{"formula": "BeCuP", "sg": "R-3m", "xc": "DFT-r2SCAN", "remark": "doubtful: two programs disagree under PBEsol", "κ_l,avg (300 K) [W m-1 K-1]": 4.933, "lattice thermal conductivity in the c direction at 300 K [W m-1 K-1]": 4.231, "κ_l,avg (300 K, no isotope scattering) [W m-1 K-1]": 4.951}
{"formula": "trigonal CsRbLiAlH6", "sg": "P3m1, trigonal", "xc": "DFT-PBEsol", "remark": "without LO-TO splitting", "highest-frequency Γ mode without LO–TO splitting [1/cm]": 1438}
{"formula": "orthorhombic Ti2MoSn", "sg": "Cmcm, orthorhombic", "xc": "AM05", "mean density of states in a window of roughly ±0.2 eV centred on E_F [states/eV per atom]": 0.449}
{"formula": "hexagonal Ta2WN3", "sg": "P-62c, hexagonal", "case": "on the lattice of Ta2NbN3", "xc": "DFT-r2SCAN", "wavenumber of the lowest-lying optical phonon at the Brillouin zone centre (negative if imaginary) [1/cm]": 105.7}
{"formula": "La3In2", "sg": "Immm", "case": "-1.2% biaxial strain in the (010) plane", "xc": "r2SCAN+SOC", "volume [Å³ per atom]": 31.7}
{"formula": "monoclinic ZrPtSe2Te2", "sg": "C2/m, monoclinic", "xc": "HSE12", "mean density of states in a window of roughly ±0.4 eV centred on E_F [states/eV per atom]": 0.132}
{"formula": "ZrRu4Zn2Ge", "sg": "P4/mmm", "xc": "DFT-PBEsol", "electrical resistivity at 300 K [μΩ cm]": 23.1}
{"formula": "trigonal GaBNP", "sg": "P3m1, trigonal", "case": "-3% biaxial strain in the (10-10) plane", "xc": "DFT-r2SCAN", "E(ε) − E(0) [meV/atom]": 31.35, "average in-plane normal stress (+ tensile, − compressive) [GPa]": -14.67}
{"formula": "monoclinic PtSeSO8", "sg": "Cm, monoclinic", "case": "+1.6% biaxial strain in the (010) plane, other dimensions held", "xc": "r2SCAN+D3(BJ)", "average nearest-neighbour interatomic distance [Å]": 1.608, "shortest O nearest-neighbour distance [Å]": 1.417, "maximum first-shell O–neighbour separation r_max [Å]": 1.718}
{"formula": "monoclinic InGa3Al2N6", "sg": "Cm, monoclinic", "xc": "DFT-PBEsol", "directional harmonic mean hole mass ⟨1/m_h*⟩⁻¹ [m₀]": 0.472, "G_VRH [GPa]": 94.99, "aggregate Young's modulus Y (VRH) [GPa]": 242.5, "Poisson's ratio from the Hill-averaged bulk and shear moduli": 0.277, "H_V (empirical estimate) [GPa]": 14.34}
{"formula": "hexagonal TiS", "sg": "P6_3/mmc, hexagonal", "case": "-1.2% uniaxial strain along [1-100]", "xc": "PET-MAD-S 1.6 (machine-learned potential)", "wavenumber of the lowest-lying optical phonon at the Brillouin zone centre (negative if imaginary) [1/cm]": 219.3}
{"formula": "hexagonal ScPt2Zn3", "sg": "P6/mmm, hexagonal", "xc": "N12", "volume [Å³ per atom]": 16.0}
{"formula": "orthorhombic ordered Si0.5Ge0.5Cl2", "sg": "Pmn2_1, orthorhombic", "xc": "rVV10", "remark": "without LO-TO splitting", "highest-frequency Γ mode without LO–TO splitting [1/cm]": 572}
{"formula": "hexagonal Ni3Sn", "sg": "P6_3/mmc, hexagonal", "case": "-2.4% uniaxial strain along [1-100]", "xc": "MACE-MPA-0 (machine-learned potential)", "E(ε) − E(0) [meV/atom]": 4.226, "uniaxial stress (+ tensile, − compressive) [GPa]": -4.421}
{"formula": "orthorhombic CsNa2P", "sg": "Pmmn, orthorhombic", "xc": "TASK", "CBM effective mass [m₀]": 0.29}
{"formula": "orthorhombic Nb3Ru6In2Ga", "sg": "Immm, orthorhombic", "xc": "PET-OMAD-S (machine-learned potential)", "ΔH_f [eV/atom]": -0.32}
{"formula": "tetragonal La4AgAl", "sg": "P4/mmm, tetragonal", "xc": "DFT-PBEsol", "volume [Å³ per atom]": 28.2}
{"formula": "cubic IrCu2Al", "sg": "F-43m, cubic", "xc": "LAK", "calculated bandgap [eV]": 0.00}
{"formula": "tetragonal K2Li2SeTe", "sg": "P4mm, tetragonal", "xc": "DFT (LDA)", "G_VRH [GPa]": 15.76, "aggregate Young's modulus Y (VRH) [GPa]": 39.58, "elastic stiffness constant C11 [GPa]": 52.94, "elastic stiffness constant C12 [GPa]": 10.61, "elastic stiffness constant C13 [GPa]": 18.65}
{"formula": "hexagonal InVSe2", "sg": "P-6m2, hexagonal", "xc": "DFT-PBEsol", "volume [Å³ per atom]": 20.9}
{"formula": "tetragonal LaHgPO", "sg": "P4/nmm, tetragonal", "xc": "DFT-PBEsol", "calculated bandgap [eV]": 0.23}
{"formula": "Ba2MgSeO6", "sg": "Fm-3m", "xc": "MACE-MPA-0+D3(BJ) (machine-learned potential)", "ΔH_f [eV/atom]": -2.29}
{"formula": "orthorhombic LuSbO4", "sg": "Cmmm, orthorhombic", "xc": "PET-OMAD-S (machine-learned potential)", "volume [Å³ per atom]": 13.0}
{"formula": "monoclinic Sc2InAlN4", "sg": "P2/m, monoclinic", "case": "+2.4% uniaxial strain along [100]", "xc": "DFT-PBEsol", "E(ε) − E(0) [meV/atom]": 5.951, "uniaxial stress (+ tensile, − compressive) [GPa]": 7.197}